Calculated properties

Task: estimate the r2SCAN result for CdMn3N (space group Pm-3m) (remark: not the ground state; without LO-TO splitting).
Answer: highest Γ-point phonon frequency 575 cm-1